DFT results

Crystal  Symmetry  System  Method  Result
Zn$_7$La$_2$Ge  P-4m2  -  r2SCAN meta-GGA  formation energy per atom -0.42 eV/atom
YKCs$_2$Br$_6$  P2$_1$/c  -  r2SCAN+rVV10  shortest Y–Br distance 2.78 angstrom; shortest K–Br distance 3.14 angstrom; shortest Cs–Br distance 3.60 angstrom
Ru$_3$La$_5$Ge$_2$  I2$_1$3  -  r2SCAN meta-GGA  real part of the dielectric function at 633 nm 5.6; imaginary part of the dielectric function at 633 nm 27
Pd$_2$Ni$_2$Ti$_2$HfAs$_4$  Pm  -  r2SCAN meta-GGA  ρλ product along the least favorable axis 161 ×10⁻¹⁶ Ω m²
Zn3(BO3)2  P-1  -  r2SCAN meta-GGA  formation energy per atom -2.08 eV/atom
KHC$_3$O$_2$  P2$_1$/c  -  HSE06 hybrid DFT  calculated electronic band gap 2.75 eV
PaBaAs$_2$  R-3m  -  r2SCAN+rVV10  formation energy per atom -1.33 eV/atom
Ga$_2$CuTe$_4$  P-42m  -  r2SCAN+rVV10  G-modulus 17.2 GPa; modulus of elasticity 45.2 GPa; Poisson's ratio ν 0.32; theoretical density 5.86 g/cm³; B 41.2 GPa; A$_U$ 0.71
Zn$_2$CaSi$_2$  I4/mmm  -  r2SCAN meta-GGA  formation energy per atom -0.34 eV/atom
NiRa$_2$PoO$_6$  R-3m  -  r2SCAN+U  net magnetic moment μ 0.00 μB/atom
triclinic calcium arsenate fluoride apatite  -  -  r2SCAN meta-GGA  electron effective mass at 8° from c* 0.48 m₀; m$_e$* at 5° from b 0.50 m₀; electron effective mass m* along a direction tilted 5° from the reciprocal axis a* 0.55 m₀
Cu2CdSnS4  Pmn21  -  r2SCAN meta-GGA  principal component of the electric field gradient at the tin site 0.91 ×10²¹ V/m²; EFG asymmetry parameter η at the Sn site 0.33
AlSrGeH  P3m1  -  r2SCAN meta-GGA  average electron effective mass 0.31 m₀
SrCrO4  P21/c  -  r2SCAN meta-GGA  44 component of the elastic stiffness tensor in Voigt notation 27.2 GPa; 55 component of the elastic stiffness tensor in Voigt notation 19.4 GPa; 66 component of the elastic stiffness tensor in Voigt notation 23.0 GPa; 15 component of the elastic stiffness tensor in Voigt notation 0.3 GPa; 25 component of the elastic stiffness tensor in Voigt notation -9.0 GPa; 35 component of the elastic stiffness tensor in Voigt notation -4.9 GPa
PuNpK$_2$O$_6$  Fm-3m  -  HSE06 hybrid DFT  calculated electronic band gap 2.77 eV
MoTlHBr$_6$  C2  -  HSE06 hybrid DFT  calculated minimum direct band gap 1.17 eV
Zn$_9$Pd$_2$Ca$_3$  Immm  -  r2SCAN meta-GGA  R at λ = 450 nm 64 %; R at λ = 550 nm 74 %; R at λ = 633 nm 75 %; R at λ = 650 nm 75 %
RuMnGe  P-62m  -  r2SCAN meta-GGA  shortest Ru–Ge distance 2.45 angstrom; shortest Mn–Ge distance 2.64 angstrom
Y$_8$BTe$_4$S$_3$  R-3m  -  r2SCAN+rVV10  DOS(E$_F$) (with SOC) 0.29 per eV per atom
V$_2$FeO$_4$  I4$_1$/a  -  r2SCAN+U  formation energy per atom -2.25 eV/atom
Ac2H2TeS  P-3m1  -  r2SCAN meta-GGA  number of 6d electrons per actinium atom in filled states 1.9; number of 5f electrons per actinium atom in filled states 0.4; occupied Ac 5f band centre relative to the VBM -1.77 eV; number of 1s electrons per hydrogen atom in filled states 1.1; occupied H 1s band centre relative to the VBM -1.79 eV; number of 5s electrons per tellurium atom in filled states 1.6
SnSc$_6$P$_2$Se$_3$  C2/m  119Sn Mössbauer spectroscopy  r2SCAN meta-GGA  isomeric shift of Sn referred to CaSnO$_3$ or SnO$_2$ 1.98 mm/s; Sn quadrupole splitting -0.57 mm/s; principal component of the electric field gradient at the tin site 6.70 ×10²¹ V/m²; EFG asymmetry parameter η at the Sn site 0.41
InZnAg$_2$S$_4$  I-4  -  r2SCAN meta-GGA  Ag 4d projected DOS at the Fermi level (states/eV per Ag atom) 0.72; Zn 3d projected DOS at the Fermi level (states/eV per Zn atom) 0.058; In 5s projected DOS at the Fermi level (states/eV per In atom) 0.008; In 5p projected DOS at the Fermi level (states/eV per In atom) 0.051; S 3p projected DOS at the Fermi level (states/eV per S atom) 0.98
MnAu2Zn3  Cmmm  -  r2SCAN meta-GGA  max. atomic-sphere spin moment m$_s$ 3.94 Bohr magnetons
K2PrBr5  Pnma  -  r2SCAN+rVV10  electron DOS effective mass 3.8 m₀; effective conduction band density of states (300 K) 1.9e+20 per cm³; energy separation to the next conduction band 0.00 eV; effective mass (holes) 5.3 m₀; valence-band density-of-states effective mass 8.4 m₀; effective density of states in the valence band at 300 K 6.1e+20 per cm³
ZnLi$_2$S$_2$  P3m1  -  r2SCAN meta-GGA  conduction-band effective mass parallel to the ab plane 0.22 m₀; electron effective mass along c 0.35 m₀
barium trimolybdate  P2$_1$/c  -  r2SCAN meta-GGA  11 component of the elastic stiffness tensor in Voigt notation 57.1 GPa; 12 component of the elastic stiffness tensor in Voigt notation 39.6 GPa; 13 component of the elastic stiffness tensor in Voigt notation 19.2 GPa; 22 component of the elastic stiffness tensor in Voigt notation 157 GPa; 23 component of the elastic stiffness tensor in Voigt notation 49.2 GPa; 33 component of the elastic stiffness tensor in Voigt notation 97.7 GPa
Ti6VAl5  P2/m  -  r2SCAN meta-GGA  44 component of the elastic stiffness tensor in Voigt notation 60.0 GPa; 55 component of the elastic stiffness tensor in Voigt notation 52.1 GPa; 66 component of the elastic stiffness tensor in Voigt notation 85.8 GPa; 15 component of the elastic stiffness tensor in Voigt notation -38.3 GPa; 25 component of the elastic stiffness tensor in Voigt notation 20.8 GPa; 35 component of the elastic stiffness tensor in Voigt notation 8.6 GPa
La$_2$PbCaO$_6$  R3  -  r2SCAN shifted to the HSE06 gap  static refractive index n(0) 2.04; ε$_∞$ 4.18; index of refraction at 589 nm 2.10; long-wavelength Δn 0.062; refractive-index anisotropy at 589 nm 0.067; Abbe number 25
C7H5Cl2NO  Cc  -  r2SCAN+rVV10 shifted to the HSE06 gap  refractive index at 589 nm at 23° to the c axis 1.51; real part of the refractive index for E ∥ b at 589 nm 1.98; n (λ = 589 nm, E at 42° to a) 2.01
Cu$_5$Pt$_6$  P1  -  r2SCAN meta-GGA  volume 13.8 Å³/atom
C15H20N2O  Cc  -  r2SCAN+rVV10  average electron effective mass 5.40 m₀